Formula  Space group  Case  Method  Result  observed
CsYZnSe<sub>3</sub>  Cmcm  -  r2SCAN  net spin moment 0.00 μ_B/atom  -
Li<sub>2</sub>BeH<sub>4</sub>  Fd-3m  -  r2SCAN+rVV10  E<sub>form</sub> -0.29 eV per atom  -
threefold vacancy beside Al in polar HfO2 at Δμ(O) = −3.9 eV  -  -  VASP (PBEsol, Makov-Payne)  lattice relaxation energy for the first electron 1.03 eV; effective U 0.172 eV; binding energy (BE) 1.19 eV  -
Ag  Fm-3m  (111) surface  RPBE  adsorption energy of atomic sulfur at the GGA-RPBE level -0.02 eV  -
hexagonal CsCdBr<sub>3</sub>  -  (10-10) slab  HSE06, with the vacuum from r2SCAN+rVV10  HSE06 ionization potential 6.44 eV; depth of the HSE06 conduction band edge below the vacuum level at the most stable surface 2.28 eV  -
ThRu<sub>3</sub>Si<sub>2</sub>  P6/mmm  compare: mixture  RPBE  E<sub>g</sub> (RPBE) 0.00 eV  -
BeB<sub>2</sub>C<sub>2</sub>  Pmmn  (100) slab  r2SCAN+rVV10  ionization potential 3.73 eV  -
AgTaO(SeO<sub>3</sub>)<sub>2</sub>  Cmcm  -  r2SCAN+rVV10  E<sub>form</sub> -1.50 eV per atom  -
ZnTe doped to 10^17.9 cm⁻³ with phosphorus and grown at 1000 °C with the anion chemical potential a fraction 0.3 of the way from the anion-poor to the anion-rich limit  -  -  VASP (PBEsol with hybrid band edges)  common logarithm of the number of holes per cubic centimeter 17.79; acceptor level measured from the valence-band edge 0.0447 eV; dopant supersaturation -0.716 eV  -
CdSO4  Cmcm  -  r2SCAN  density 4.39 g cm⁻³; decomposition energy ΔE<sub>d</sub> (compound minus competing phases) -92 meV atom⁻¹; E<sub>coh</sub> per atom 4.10 eV per atom  CdSO4 (Pmn21): density 4.69 g/cm³ (293 K)
PbCrO<sub>4</sub>  I4<sub>1</sub>/a  -  HSE06  calculated E<sub>g</sub> (direct) 2.65 eV  PbCrO4 (P21/c): band gap 2.3 eV
Zr3Ti2Si3  P63/mcm  -  r2SCAN  density 5.37 g cm⁻³; decomposition energy ΔE<sub>d</sub> (compound minus competing phases) -4 meV atom⁻¹; E<sub>coh</sub> per atom 5.95 eV per atom; Fermi-level density of states 0.40 per eV per atom  -